Simulation summary

Calculations on Pt2Ga3 in contact with ZnS(110) with r2SCAN with HSE06 band edges (remark: this method failed its lab check) yield an n-type Schottky barrier height of 1.68 eV and a p-type Schottky barrier height of 1.68 eV.

With r2SCAN+rVV10 with HSE06 band edges, we obtain for a cubic YMg(110) contact to rhombohedral Ga2O3(01-12) (remark: this method failed a lab check: a barrier's change between two metals on one substrate) an n-type Schottky barrier height of 0.26 eV and a p-type Schottky barrier height of 4.37 eV.

Calculations on Ir on SiGe(110) with r2SCAN with HSE06 band edges yield an n-type Schottky barrier height of 0.76 eV and a p-type Schottky barrier height of 0.27 eV.

With r2SCAN with HSE06 band edges, we obtain for TaGe2 in contact with ZnO(10-10) (remark: this method failed its lab check) an n-type Schottky barrier height of -0.03 eV and a p-type Schottky barrier height of 2.53 eV.

With r2SCAN with HSE06 band edges, we obtain for PdSi in contact with Si(100), with segregated B (remark: this method failed its lab check) an n-type Schottky barrier height of 0.78 eV and a p-type Schottky barrier height of 0.34 eV.

Calculations on a-Y0.9Al0.1O1.5 on a Ge substrate with r2SCAN with hybrid band edges (remark: a learned potential made the glass; this method failed its lab check) yield a conduction band offset (Y0.9Al0.1O1.5 relative to Ge) of 2.796 eV and a valence band offset (barrier for holes) of 2.43 eV.

With r2SCAN with HSE06 band edges, we obtain for TiPdGe in contact with GaN(0001) (remark: this method failed its lab check) an n-type Schottky barrier height of 1.15 eV and a p-type Schottky barrier height of 2.00 eV.

In experiments on Ag on Ge, the Schottky barrier for electrons is 0.54 eV (300 K). With r2SCAN+rVV10 with HSE06 band edges, we obtain for Fm-3m Ag(100) on Fd-3m Ge(100) (remark: this method failed a lab check: a barrier's change between two metals on one substrate) an n-type Schottky barrier height of 0.64 eV and a p-type Schottky barrier height of 0.04 eV.

With HSE06, we obtain for Sn in place of Si at the interface of NiSi(212) on Si(001) (1.69×10¹⁴ per cm²) (remark: an idealized interface; the same calculation in r2SCAN failed its lab check) an electron injection barrier at the contact of 0.69 eV and a Schottky barrier height to p-type material, φBp of 0.46 eV.

Calculations on a rhombohedral LaCuO3(01-12) contact to monoclinic InGa3N4(010) [wurtzite (11-20)] with r2SCAN+rVV10 with HSE06 band edges (remark: this method failed a lab check: a barrier's change between two metals on one substrate) yield an n-type Schottky barrier height of 1.63 eV and a p-type Schottky barrier height of 0.56 eV.

Calculations on a cubic LaRh2(110) contact to pyrochlore La2Zr2O7(110) with r2SCAN+rVV10 with HSE06 band edges (remark: this method failed a lab check: a barrier's change between two metals on one substrate) yield an n-type Schottky barrier height of 1.70 eV and a p-type Schottky barrier height of 3.85 eV.

With r2SCAN with HSE06 band edges, we obtain for Cr3Si on InP(001) (remark: this method failed a lab check: a barrier's change between two contacts on one III–V crystal; this method failed a lab check: a barrier's change between two nitrides or other such compounds on Si or Ge) an n-type Schottky barrier height of 0.36 eV and a p-type Schottky barrier height of 0.97 eV.

With HSE06, we obtain for C54-TiSi2(111)/Si(001) interface with Se substituted for Si (1.12×10¹⁴ per cm²) (remark: an idealized interface; the same calculation in r2SCAN failed its lab check) an electron injection barrier at the contact of 0.50 eV and a Schottky barrier height to p-type material, φBp of 0.65 eV.

With r2SCAN+rVV10 with HSE06 band edges, we obtain for Im-3m W(110) on I-42d AgGaS2(110) (remark: this method failed a lab check: a barrier's change between two metals on one substrate) an n-type Schottky barrier height of 0.19 eV and a p-type Schottky barrier height of 2.08 eV.

Calculations on Pd(001) on BaO-ended BaSnO3(001) (cubic perovskite structure) with r2SCAN+rVV10 with HSE06 band edges yield an n-type Schottky barrier height of 0.27 eV.

Calculations on Pm-3m HoRh(110) on P-4m2 Si3Ge(112) [diamond structure (110)] with r2SCAN+rVV10 with HSE06 band edges (remark: this method failed a lab check: a barrier's change between two metals on one substrate; 4f levels left out) yield an n-type Schottky barrier height of 0.43 eV and a p-type Schottky barrier height of 0.40 eV.

Calculations on the Cu(111)–InTaO4(010) (wolframite type) interface with r2SCAN+rVV10 with HSE06 band edges yield an n-type Schottky barrier height of 1.95 eV.

With r2SCAN+rVV10 with HSE06 band edges, we obtain for a hexagonal NiAs(10-10) contact to cubic GeTe(110) (remark: this method failed a lab check: a barrier's change between two metals on one substrate) an n-type Schottky barrier height of 0.49 eV and a p-type Schottky barrier height of -0.21 eV.

Calculations on TiAl2 on 3C-SiC(001) with r2SCAN with HSE06 band edges (remark: this method failed its lab check) yield an n-type Schottky barrier height of 0.34 eV and a p-type Schottky barrier height of 1.88 eV.

Calculations on Fm-3m ThGe(100) on R-3m KSmS2(10-14) with r2SCAN+rVV10 with HSE06 band edges (remark: this method failed a lab check: a barrier's change between two metals on one substrate; 4f levels left out) yield an n-type Schottky barrier height of 0.73 eV and a p-type Schottky barrier height of 2.36 eV.

Calculations on a hexagonal La(0001) contact to α-Li3N(10-10) with r2SCAN+rVV10 with HSE06 band edges (remark: this method failed a lab check: a barrier's change between two metals on one substrate) yield an n-type Schottky barrier height of -0.12 eV and a p-type Schottky barrier height of 2.13 eV.

With r2SCAN with HSE06 band edges, we obtain for LaPb3 in contact with InGaP2(110) (remark: this method failed its lab check) an n-type Schottky barrier height of 0.90 eV and a p-type Schottky barrier height of 0.84 eV.

Calculations on P4/mmm NbRu(111) on P-421m BaTe3(100) with r2SCAN+rVV10 with HSE06 band edges (remark: this method failed a lab check: a barrier's change between two metals on one substrate) yield an n-type Schottky barrier height of 1.04 eV and a p-type Schottky barrier height of 0.34 eV.

Calculations on VIr3 in contact with ZnO(000-1) with r2SCAN with HSE06 band edges (remark: this method failed its lab check) yield an n-type Schottky barrier height of 0.23 eV and a p-type Schottky barrier height of 2.27 eV.

With r2SCAN+rVV10 with HSE06 band edges, we obtain for P4/mmm TiAlN2(001) [rock salt (100)] on F-43m InSb(100) (remark: this method failed a lab check: a barrier's change between two metals on one substrate) an n-type Schottky barrier height of -0.15 eV and a p-type Schottky barrier height of 0.24 eV.

Calculations on TiB2 in contact with ZnO(10-10) with r2SCAN with HSE06 band edges (remark: this method failed its lab check) yield an n-type Schottky barrier height of 0.00 eV and a p-type Schottky barrier height of 2.50 eV.

With r2SCAN+rVV10 with HSE06 band edges, we obtain for a cubic La(111) contact to cubic Cs2SnCl6(111) (remark: this method failed a lab check: a barrier's change between two metals on one substrate) an n-type Schottky barrier height of -0.25 eV and a p-type Schottky barrier height of 4.16 eV.

With r2SCAN with HSE06 band edges, we obtain for RhSn in contact with Ge(111) (remark: this method failed its lab check) an n-type Schottky barrier height of 0.65 eV and a p-type Schottky barrier height of 0.01 eV.

With r2SCAN+rVV10 with HSE06 band edges, we obtain for Fm-3m Pt(100) on P4mm BaTiO3(100) (remark: this method failed a lab check: a barrier's change between two metals on one substrate) an n-type Schottky barrier height of 0.43 eV and a p-type Schottky barrier height of 2.85 eV.

Calculations on monolayer GaSe on NbS2 with r2SCAN+rVV10 with HSE06 band edges (remark: this method failed a lab check: a barrier's change between two contacts, against spectra) yield an n-type Schottky barrier height of 2.432 eV and a p-type Schottky barrier height of 0.556 eV.

With r2SCAN with HSE06 band edges, we obtain for VPd3 on β-Ga2O3(100) (remark: this method failed its lab check) an n-type Schottky barrier height of 0.63 eV and a p-type Schottky barrier height of 3.56 eV.

With r2SCAN+rVV10 with HSE06 band edges, we obtain for Cu(001) on B2O3(01−11) (trigonal boria structure) an n-type Schottky barrier height of 2.86 eV.